DFT results

Na5Mg6Zn4Al5S20 [I-4]; r2SCAN; shear modulus 19 GPa; Young's modulus 51 GPa
Rh (001) bonded to K2NiF4-type Sr2TiO4 (001); r²SCAN+rVV10 with HSE06 band edges; electron barrier 0.848 eV
Fm-3m SrF2 (111)/F-43m BeS (100), fit 3; r²SCAN+rVV10 with HSE06 band edges; valence offset (film less substrate) -4.73 eV; conduction offset (film less substrate) 0.267 eV
a-SiO2/a-HfO2 interface with Al–Ta oxide interlayer (cation ratio 75:25); r2SCAN (remark: a learned potential made the glass); added thickness 2.30 Å; energy per cation from its crystalline oxide 0.328 eV
film of Pm-3m SrTiO3 (110) on Amm2 BaTiO3 (010), fit 2; r²SCAN+rVV10; work of separation 2.82 J/m²; shortest distance across 2.08 Å; interface dipole 0.0607 eV
Fm-3m BaS(100) on P4/nmm BaHBr(001); r²SCAN+rVV10; work of separation 0.506 J/m²; shortest distance across 3.16 Å; interface dipole -1.04 eV
film of P42/mnm RuO2 (110) on I4/mmm SrO2 (001); r²SCAN+rVV10; shortest distance across 1.99 Å; interface dipole 0.889 eV
film of P6/mmm YbSi2 (11-20) on P-3m1 La2O2S (0001); r²SCAN+rVV10 (remark: this method failed a lab check: work of separation); work of separation 1.27 J/m²
Pm-3m NbIr3(100) on Pm-3n Nb3Sn(100); r²SCAN+rVV10; work of separation 5.16 J/m²; shortest distance across 2.65 Å; contact potential 0.876 eV
InAs (110)/Ta interface; r2SCAN; interface energy 0.0604 J/m²
InxGa1−xAs (x = 0.4375)/GaAs heterojunction on GaAs(001); HSE06 with spin–orbit coupling; electron barrier from the first layer into the second 0.357 eV; hole barrier from the first layer into the second 0.163 eV; theoretical first layer's gap 0.784 eV; theoretical second layer's gap 1.30 eV
film of Fm-3m Na2O (110) on F-43m CdTe (110); r²SCAN+rVV10; work of separation 0.640 J/m²; shortest distance across 2.18 Å; interface dipole -1.83 eV
Fm-3m CaO(100) on P213 RuSi(100); r²SCAN+rVV10; work of separation 1.47 J/m²; shortest distance across 2.26 Å; interface dipole -1.88 eV
a-Al2O3 with an AlRh metal gate; r2SCAN (remark: a learned potential made the glass; this method failed a lab check: effective work function on HfO₂); effective work function 4.38 eV
I-42d CuGaS2(110) on R-3m RbDyO2(10-14); r²SCAN+rVV10; work of separation 0.754 J/m²; shortest distance across 1.82 Å; interface dipole 2.18 eV
ZnGaAlTiN4 [Pc]; r2SCAN; magnetic moment 0.00 μB/atom